{"compound": "MnPdPtIn", "space_group": "I-4m2, tetragonal", "method": "r²SCAN", "formation enthalpy [eV per atom]": -0.61}
{"compound": "AgMnP2S6", "space_group": "C2, monoclinic", "method": "r2SCAN+rVV10", "formation enthalpy [eV per atom]": -0.45}
{"compound": "BaCaHg2F8", "space_group": "I-4m2", "method": "r²SCAN", "formation enthalpy [eV per atom]": -2.88}
{"compound": "Pd6AuAl", "space_group": "P4/mmm, tetragonal", "method": "r²SCAN", "formation enthalpy [eV per atom]": -0.35}
{"compound": "MgCO3", "space_group": "Pnma", "method": "r²SCAN", "formation enthalpy [eV per atom]": -2.17, "expt.": "MgCO3 (R-3c): formation enthalpy -1112.9 kJ/mol (298 K)"}
{"compound": "Y3Mg3Ir2Pd", "space_group": "P-62m, hexagonal", "method": "r²SCAN", "formation enthalpy [eV per atom]": -0.71}
{"compound": "TmInSnCl6", "space_group": "P312, trigonal", "method": "r2SCAN+rVV10", "formation enthalpy [eV per atom]": -1.79}
{"compound": "Nb2O5", "space_group": "P-1, triclinic", "method": "r²SCAN", "formation enthalpy [eV per atom]": -2.88, "expt.": "Nb2O5 (phase not stated): formation enthalpy -455.2 kcal/mol (298 K, combustion calorimetry)"}
{"compound": "CaIrCu", "space_group": "Imma", "method": "r²SCAN", "formation enthalpy [eV per atom]": -0.37}
{"compound": "CaMg6Ga2", "space_group": "P4/mmm, tetragonal", "method": "r²SCAN", "formation enthalpy [eV per atom]": -0.19}
{"compound": "C9H10N4S2", "space_group": "P-1, triclinic", "method": "r2SCAN+rVV10", "formation enthalpy [eV per atom]": 0.00}
{"compound": "Y5Pd2Zn", "space_group": "I4/mcm, tetragonal", "method": "r²SCAN", "formation enthalpy [eV per atom]": -0.54}